DFT results

PBEsol ΔSCF on r²SCAN+rVV10 geometries predicts that a surface O atom (bonded to 2 Zn, and to Zr of the adsorbate; 0.2 Å below the adsorbate-free surface's top heavy atom) beside the adsorbed product of the step O-ZrCl3* + H2O → O-ZrCl2(OH)* + HCl (earlier: ZrCl4 binds at O-H and loses Cl as HCl) on amorphous InGaZnO4 with 6.9 OH per nm² (coverage 0.86 per nm²) (remark: its lab check passed, but had no case like this; one small patch, and a learned potential made the glass; the surface is metastable, as it has a lower form; the product may have lower forms) has an O 1s binding energy (referenced to the vacuum level of the adsorbate-free surface, calibrated to one measured line) of 534.99 eV and an O 1s binding energy shift relative to the substrate peak of 0.34 eV.
HSE06 ΔSCF on r²SCAN+rVV10 geometries predicts that a surface O atom (bonded to 3 Hf, and to Hf of the adsorbate; 1.3 Å below the adsorbate-free surface's top heavy atom) beside the adsorbed product of the step O-Hf(NEtMe)3* → O-HfH(NEtMe)2* + MeN=CHMe (earlier: Hf(NEtMe)4 binds at O-H and loses NEtMe as HNEtMe) on hydroxylated m-HfO2(-111) with terminal and bridging OH coverages of 2.3 and 2.3 nm⁻² (surface coverage 0.76 nm⁻²) (remark: its lab check passed, but had no case like this; the product may have lower forms) has an O 1s binding energy (referenced to the vacuum level of the adsorbate-free surface, calibrated to one measured line) of 535.22 eV and an O 1s binding energy shift relative to the substrate peak of 0.03 eV.
PBEsol ΔSCF on r²SCAN+rVV10 geometries predicts that a surface O atom (bonded to 2 Ti and 2 Sr; level with the surface's top heavy atom; one of 16 alike) of bare tetragonal SrTiO3(001), TiO2-ended (remark: its lab check passed, but had no case like this; the real surface's full reconstruction is left out) has an O 1s XPS binding energy on the vacuum scale with single-line experimental calibration of 534.04 eV and an O 1s binding energy shift relative to the substrate peak of -0.29 eV.
PBEsol ΔSCF on r²SCAN+rVV10 geometries predicts that an O atom (in a molecule with no bond to the surface; bonded to C and Si) of intact adsorbed SiPh(OMe)3 on amorphous SiO2 with 4.1 OH per nm² (coverage 0.69 per nm²) (remark: its lab check passed, but had no case like this; one small patch, and a learned potential made the glass; the surface is metastable, as it has a lower form) has an O 1s binding energy (referenced to the vacuum level of the adsorbate-free surface, calibrated to one measured line) of 538.05 eV and an O 1s binding energy shift relative to the substrate peak of -0.11 eV.
RPBE ΔSCF on r²SCAN+rVV10 geometries gives a surface O atom (bonded to 2 Ir, and to Ta of the adsorbate; 0.5 Å above the adsorbate-free surface's top heavy atom) beside reacted Ta(NMe2)5 (split into C10H28N5Ta (on Ir and O) and 2 × H (on Ir)) on p(2×2)-O/Ir(111) (0.25 ML, fcc hollow) (surface coverage 0.98 nm⁻²) (remark: its lab check passed, but had no case like this; other products may be lower) a binding energy of the O 1s photoemission line (zero at the Fermi level, calibrated using one measured line) of 529.72 eV.
PBEsol ΔSCF on r²SCAN+rVV10 geometries predicts that an O atom (in CHO2; bonded to C, and to Zr of the surface; one of 2 alike) of reacted HCOOH (split into CHO2 (on Zr) and H (on O)) on clean monoclinic ZrO2(-111) surface (surface coverage 0.75 nm⁻²) (remark: its lab check passed, but had no case like this; other products may be lower) has an O 1s binding energy (referenced to the vacuum level of the adsorbate-free surface, calibrated to one measured line) of 537.48 eV and an O 1s binding energy shift relative to the substrate peak of 2.14 eV.
HSE06 ΔSCF on r²SCAN+rVV10 geometries gives a surface O atom (bonded to 5 Al; 2.2 Å below the adsorbate-free surface's top heavy atom; one of 3 alike) beside reacted SiH3Cl (split into SiH3 (on O) and Cl (on Al)) on bare α-Al2O3(0001) (coverage 0.73 per nm²) (remark: its lab check passed, but had no case like this; other products may be lower) an O 1s binding energy (referenced to the vacuum level of the adsorbate-free surface, calibrated to one measured line) of 535.75 eV and an O 1s binding energy shift relative to the substrate peak of 0.52 eV.
RPBE ΔSCF on r²SCAN+rVV10 geometries predicts that a surface O atom (bonded to 2 Ru, and to Si of the adsorbate; 0.6 Å above the adsorbate-free surface's top heavy atom) beside reacted SiH2Cl2 (split into ClHSi (on O and Ru), H (on Ru) and Cl (on Ru)) on (2×2)-O_hcp/Ru(0001) at θ_O = 0.25 (surface coverage 0.99 nm⁻²) (remark: its lab check passed, but had no case like this; other products may be lower) has a binding energy of the O 1s photoemission line (zero at the Fermi level, calibrated using one measured line) of 530.06 eV.